A Ga atom (bonded to 4 O; 3.89 Å from the defect) at interstitial H (charge -1; as H on metal; nearest metals In at 1.8 Å, In at 2.2 Å, Ga at 3.0 Å, Zn at 3.6 Å and In at 3.7 Å) in In-Ga-Zn oxide (amorphous, 3:2:1 metal atomic ratio) was studied in LAK on r2SCAN geometries (remark: such values missed their lab check; a learned potential made the glass; usually not the lowest form at this charge; includes a lasting rearrangement of the glass), where its ⁷¹Ga quadrupolar coupling constant C_Q equals 23.6 MHz.
the reaction Co(EtCp)2(g) + 28 H2O(g) → Co(s) + 14 CO2(g) + 37 H2(g) was studied in rev-vdW-DF2 (remark: this method missed its lab check, putting depositions too far uphill), where its electronic contribution to the reaction energy equals 13.23 eV, its ΔG_rxn (200 °C, each gas at 1 bar) equals -4.39 eV, its ΔG_rxn (300 °C, each gas at 1 bar) equals -6.70 eV and its ΔG_rxn (400 °C, each gas at 1 bar) equals -9.11 eV.
Within rev-vdW-DF2, an adsorbate layer of OH on NiAl(100) with Al termination (1.0 nm² of surface per periodic cell) (remark: not checked against measurements; the surface itself rearranges; at best metastable in rev-vdW-DF2) is found to have an average formation energy per adsorbate at a coverage of 18.1 nm⁻², relative to gas-phase H2O and H2 of -1.23 eV.
Within r2SCAN ΔSCF on r2SCAN+rVV10 geometries, a C atom (bonded to 2 F, and to 2 Cu of the surface) of intact adsorbed CF2 on Cu(111) (clean surface) (areal coverage of 1.14 per square nanometer) (remark: not checked against measurements) is found to have a work-function-corrected C 1s binding energy shift vs. C with 2 bonded F neighbours in CF2 vapour (Φ of the adsorbate-free surface added) of -7.02 eV, an initial-state C 1s binding energy shift (vs. C bound to 2 F in gaseous CF2, work function of the adsorbate-free surface added) of -0.17 eV and a final-state (FS) term of the C 1s CLS (ref. C bound to 2 F in CF2 gas, adsorbate-free surface WF added) of -6.85 eV.
Within r2SCAN meta-GGA, a freestanding 1.78 nm thick membrane with (10-11) surface orientation, made of titanium (P6_3/mmc) (slab of 16 atomic layers cleaved to leave Ti 0.37 Å above the underlying plane on each face) (remark: this method missed its lab check on elements' work functions; magnetic here, unlike the bulk, perhaps spuriously) is found to have a work function of 4.02 eV.
Within HSE06 on r2SCAN geometries, a Zn atom (bonded to 4 O; 3.02 Å from the defect) at an O vacancy (charge 0; the missing O was bonded to 1 Ga and 3 Zn; nearest metals Zn at 1.6 Å, Ga at 1.6 Å, Zn at 1.8 Å, Ga at 3.0 Å and Zn at 3.0 Å) in a-Ga-Zn-O (cation ratio Ga:Zn = 1:1) (remark: such values missed their lab check; a learned potential made the glass) is found to have a C_Q(⁶⁷Zn) of 24.0 MHz.
Within r2SCAN+rVV10, a neutral Ge atom on Ga's site in clean GaN(000-1)-2×2 with Ga adatoms (1.05 nm² cell) (remark: the polar slab has an unscreened field; the reference has a trapped carrier, so it depends on that one's depth) is found to have a Bader charge of the Ge atom (in an adatom's place) of 1.32 e, a Ge Bader charge, second atomic layer of 2.06 e, a net Bader charge of the germanium atom in the fourth atomic layer of 2.06 e and a Bader partial charge on germanium in the 6th atomic layer of 2.07 e.
Within HSE06 on r2SCAN geometries, a Zn atom (neighbours O at 1.96, 1.99, 2.04 and 2.04 Å; nearest metal Ga at 2.66 Å; 2.51 Å from the defect) at interstitial H (charge +1; as a hydroxyl; nearest metals Ga at 2.3 Å, Ga at 2.4 Å, Zn at 2.5 Å, Zn at 2.6 Å and Ga at 3.1 Å) in amorphous In-Ga-Zn oxide (In:Ga:Zn = 1:4:1) (remark: such values missed their lab check; a learned potential made the glass) is found to have a C_Q(⁶⁷Zn) of -10.2 MHz and an EFG asymmetry parameter η of 0.62.
Within DD-PBE0, amorphous indium zinc oxide (In:Zn = 1:5 in atomic ratio) with interstitial oxygen (site average) (remark: a learned potential made the glass; not checked against measurements; it may sooner change its charge at most sites; a lower hop is often missed) is found to have a lowest single-hop barrier (charge -2, the spare oxide ion moves on) of 1.14 eV and a lowest single-hop barrier (charge 0, the O-O bond passes to another pair of O) of 1.41 eV.
Within LAK on r2SCAN geometries, an O atom (bonded to 1 Ga and 2 Zn; to 1 Ga and 3 Zn without the defect; 3.02 Å from the defect) at an O vacancy holding one H (charge +1; as H on metal; the missing O was bonded to 4 Zn; nearest metals Zn at 2.0 Å, Zn at 2.0 Å, Zn at 2.9 Å, Zn at 2.9 Å and Zn at 3.3 Å) in In-Ga-Zn oxide (amorphous, 1:3:6 metal atomic ratio) (remark: such values missed their lab check; a learned potential made the glass) is found to have a ¹⁷O quadrupole coupling C_Q (eQV_zz/h) of 3.16 MHz.
Within HISS, O-site C near the a-Al2O3/a-InGaZnO4 interface (distance from interface 1 into the amorphous InGaZnO4: 1.2 Å) (remark: one site in one model; the glass itself may hold the carrier; includes a wider rearrangement of the stack; an unsure charge correction; its depth differs with its charge; the same calculation in HSE06 missed its lab check) is found to have a thermodynamic transition level ε(+6/+4) relative to the valence band maximum of amorphous InGaZnO4 of 3.09 eV.
A C atom (bonded to 2 H, C and Al, and to Hf of the surface) of intact adsorbed AlEt3 on bare monoclinic HfO2(001) (coverage 0.95 per nm²) was studied in HSE06 ΔSCF on r2SCAN+rVV10 geometries (remark: its lab check passed, but had no case like this; the surface is metastable, as it has a lower form; at best metastable, as a reacted form is lower), where its C 1s core-level binding energy (CLBE, from the surface's pre-adsorption vacuum level, aligned to one measured peak) equals 289.41 eV.
gaseous C2HCl3 (name: trichloroethylene) was studied in binary-encounter-Bethe (BEB) theory on G0W0 levels//ωB97X-D3(BJ) (remark: not checked against measurements), where its electron-impact ionisation rate coefficient for Maxwellian electrons at kT = 2 eV equals 2.9e-16 m³/s, its electron-impact ionisation rate coefficient for Maxwellian electrons at kT = 3 eV equals 2.6e-15 m³/s, its electron-impact ionisation rate coefficient for Maxwellian electrons at kT = 5 eV equals 1.8e-14 m³/s and its electron-impact ionisation rate coefficient for Maxwellian electrons at kT = 10 eV equals 9.7e-14 m³/s.
Within PBE0-D3(BJ)/SMD//B3LYP-D4, H3O⁺ attack on Si(SiH3)2F-SiH3 (a molecular model of silicon) in water with hydrolysis of the Si–Si bond (extra explicit waters: 3, etchant: 1 M, mechanism: associative) (remark: this method missed its lab check; probably too high, as the hydronium must stay beside the bond) is found to have an effective activation Gibbs energy at 25 °C (maximum rise above the lowest preceding minimum, reactants included) of 163.7 kJ mol⁻¹ and a log10 of the reaction rate per bond in 1/s from the Eyring equation at 25 °C with 1 M etchant of -15.9.
Within HSE06 on r2SCAN geometries, an In atom (with a share of the trapped electrons; neighbours O at 2.15, 2.20, 2.31 and 2.61 Å; nearest metal In at 2.87 Å; 5.34 Å from the defect) at interstitial H (charge -1; as a hydroxyl; nearest metals Ga at 2.4 Å, Zn at 2.5 Å, In at 2.6 Å, Zn at 2.8 Å and Zn at 2.8 Å) in In-Ga-Zn oxide (amorphous, 1:3:2 metal atomic ratio) (remark: such values missed their lab check, which had only other elements; a learned potential made the glass; metals trap two of the electrons, and in HSE06 such forms are almost never as stable as charge +1) is found to have a ¹¹⁵In quadrupolar coupling constant C_Q of -429 MHz and an EFG asymmetry parameter η of 0.45.
ZrCp2Cl2 adsorbed on Si-terminated ZrSi2(021) (axes c < a < b) was studied in r2SCAN+rVV10//rev-vdW-DF2 (remark: the same calculation in rev-vdW-DF2 missed its lab check on binding energies), where its free energy of adsorption with harmonic vibrational contributions at 200 °C and 10 Pa equals 0.32 eV, its free energy of adsorption with harmonic vibrational contributions at 300 °C and 10 Pa equals 0.61 eV and its free energy of adsorption with harmonic vibrational contributions at 400 °C and 10 Pa equals 0.89 eV.
perovskite-structured NaTaO3 (epitaxial (001) film at +2% misfit strain, monoclinic Cm) was studied in DFT (PBEsol) (remark: not checked against measurements), where its wavenumber of the lowest-lying optic mode at the Brillouin-zone centre (20-atom cell, no LO–TO splitting) equals 33 1/cm and its highest Γ-point optical phonon frequency (20-atom cell, without LO-TO splitting) equals 923 1/cm.
Within r2SCAN with HSE06 band edges, Ce on the Ti site in tetragonal lead titanium oxide (P4mm) (growth conditions chosen to minimise the dopant's formation energy, chemical potentials of -6.18 eV (Ce) and -5.26 eV (Ti) referenced to the elements) (remark: not checked against measurements) is found to have an E_form at the VBM (q = +2) of 1.29 eV, an E_form at the VBM (q = 0) of 1.38 eV, an E_form at the VBM (q = -1) of 3.59 eV and a midgap formation energy of 1.38 eV.
An ordered monolayer of the carboxylic acid C11H5F17O2 (R-COOH → RCOO* + ½ H2, R = 1H,1H,2H,2H-perfluorodecyl) on bare CoSi2(111), ending in a Si-Co-Si trilayer (3.28 molecules/nm², 2 per cell) was studied in rev-vdW-DF2 (remark: this kind of calculation missed its lab check; such tilts were far too large), where its average angle between the molecular tails and the surface normal equals 33.5 deg.
The vacancy–Sb complex (V_Sn–Sb_Sn) in rutile tin(IV) oxide (P4_2/mnm) (charge -2, spin 1/2, about C1 symmetry, nucleus: Sb with 6 O at 1.88 to 2.07 Å, part of the defect, 5.11 Å from the atom with the most spin) was studied in r2SCAN on HSE06 geometries (remark: not fully relaxed), where its net spin within the atom's Voronoi cell equals 0.000 electrons.
Within harmonic transition-state theory on RPBE//rev-vdW-DF2, H2(ad) → 2 H(ad) on the dmbd-precovered Ru(10-15) surface, 1.8 dmbd per nm² (1.69 nm² cell, dmbd: 2,3-dimethylbutadiene) (remark: no saddle was found on the path) is found to have a log10 k_b (s⁻¹ per site, unit coverages) at 300 °C of 7.5 and a log10 of the reactive uptake coefficient at 300 °C, excluding site blocking by the layer of 0.0.
S on P's site next to interstitial H in zinc-blende GaP (F-43m) (charge 0, atom: S with 3 Ga at 2.37 Å, part of the defect) was studied in r2SCAN meta-GGA, where its ground-state partial charge on sulfur from Bader analysis equals -0.86 e.
Mo on Zn's site in wurtzite ZnO (P63mc) (charge +2, spin 1, about C3v symmetry, nucleus: Zn with 4 O at 1.96 to 2.03 Å, 3.45 Å from the atom with the most spin, mean of 3 alike) was studied in r2SCAN on HSE06 geometries (remark: the isotropic part lacks core polarization), where its isotropic part of the zinc-67 hyperfine coupling equals 6.32 MHz and its ⁶⁷Zn anisotropic hyperfine constant b (A∥ = a + 2b) equals 0.28 MHz.
Vanadium on the Si site next to P on the Si site in 4H-carborundum (4H polytype, charge +1, spin 1/2, on the quasi-cubic site of Si and the quasi-cubic site of Si, about C1 symmetry, nucleus: P with 4 C at 1.78 to 1.82 Å, part of the defect, 3.12 Å from the atom with the most spin) was studied in r2SCAN on HSE06 geometries (remark: the isotropic part lacks core polarization), where its isotropic component of the phosphorus-31 hyperfine tensor equals 106 MHz and its anisotropic part of the ³¹P hyperfine tensor, (A∥ − a_iso)/2 equals 5.85 MHz.
BH2OC(CF3)(CHC(CF3)(O)) adsorbed on Ir(100) was studied in rev-vdW-DF2 (remark: this method missed its lab check; a lower, chelated state may have been missed; some starts fell apart, so it may be short-lived), where its surface binding energy of the adsorbate, E_b (negative if bound) equals -1.80 eV and its E_f vs. BH3(g), H2O(g), CH4(g), HF(g) and H2(g) equals 6.38 eV.
Within DD-r2SCAN, the Sr–Hf complex (Sr_La–Hf_La) in hexagonal lanthanum(III) oxide (ground-state configuration in each charge state) (remark: depends on the cell's size; not checked against measurements) is found to have a dε(-1/-2)/dP, referenced to the VBM of 22 meV/GPa and a pressure coefficient of the (-1/-2) transition level relative to the conduction band, as depth below the CBM of -19 meV/GPa.
Ga-site Be at an a-type TED in gallium mononitride (P6_3mc) (Burgers vector 1/3⟨11-20⟩, line along [0001], glide plane (1-100), core structure: 5/7 ring, one defect per 10.4 Å of line) was studied in HSE06 on r2SCAN geometries (remark: the same calculation in r2SCAN missed its lab check in Si), where its defect–dislocation binding energy at E_F = E_V + 1.6 eV, positive for attraction equals 2.15 eV and its defect–dislocation binding energy at E_F = E_V + 2.8 eV, positive for attraction equals 1.08 eV.
An O atom (bonded to 3 In and 1 Ga; 2.88 Å from the defect) at interstitial H (charge +1; as a hydroxyl; nearest metals Ga at 2.4 Å, In at 2.5 Å, Ga at 2.5 Å, Ga at 2.8 Å and Ga at 3.0 Å) in amorphous In-Ga-Zn oxide (In:Ga:Zn = 2:3:1) was studied in r2SCAN meta-GGA (remark: such values missed their lab check; a learned potential made the glass; includes a lasting rearrangement of the glass), where its ¹⁷O quadrupole coupling C_Q (eQV_zz/h) equals -3.03 MHz and its EFG asymmetry parameter η equals 0.87.
Within optB86b-vdW on r2SCAN geometries, Os solute in niobium(III) nitride (P-6m2) (chemical potentials bounded by the elemental phases or spontaneous vacancy formation, competing compounds not considered) (remark: the same calculation in r2SCAN missed its lab check; may not be converged with the cell's size; this route is in doubt) is found to have a Nb-rich equilibrium activation enthalpy of diffusion via V_N, with its most stable site as the zero of energy of 6.97 eV and a Q (V_N mechanism, equilibrium, N-rich, from the most stable site) of 14.98 eV.
An O atom (bonded to 1 In, 1 Ga and 2 Zn; 2.50 Å from the defect) at an O vacancy with one H 2.6 Å away (charge -1; as H on metal; the missing O was bonded to 3 In and 1 Zn; the metals nearest to the vacant site are In at 1.8 Å, Zn at 2.3 Å, In at 2.3 Å, In at 2.6 Å and Zn at 2.8 Å) in In-Ga-Zn oxide (amorphous, 2:1:3 metal atomic ratio) was studied in HSE06 on r2SCAN geometries (remark: such values missed their lab check; a learned potential made the glass; it may ionize in a larger cell; metals trap two of the electrons, and in HSE06 such forms are almost never as stable as charge +1), where its ¹⁷O quadrupole coupling C_Q (eQV_zz/h) equals -3.04 MHz.
The H–C complex (H_i–C_O) in hafnium zirconate (Pc) (at an O site coordinated by 2 Hf and 1 Zr (mean distance 2.11 Å), magnetic moment 1 μB in charge state +2 and 0 μB in charge state +1, metastable configuration in charge state +1) was studied in r2SCAN + one-dimensional multiphonon theory with HSE06 coupling (remark: it has rearranged away from the named sites; one charge is never the lowest (negative U); other routes probably dominate; such values missed their lab check badly, and real capture can be far faster), where its σ_n (direct multiphonon, 300 K, q = +2) equals 1e-21 cm².
Within transition-state theory on r2SCAN+rVV10, a single Nb adatom on the Mg(0001) surface (remark: this method missed its lab check on barriers; only a scale, as the barrier is under 3 kT) is found to have a jump rate per path along the easiest diffusion direction at 25 °C of 2.5e+11 s⁻¹, a jump rate per path along the easiest diffusion direction at 100 °C of 3.5e+11 s⁻¹, a jump rate per path along the easiest diffusion direction at 250 °C of 5.2e+11 s⁻¹ and a jump rate per path along the easiest diffusion direction at 400 °C of 6.5e+11 s⁻¹.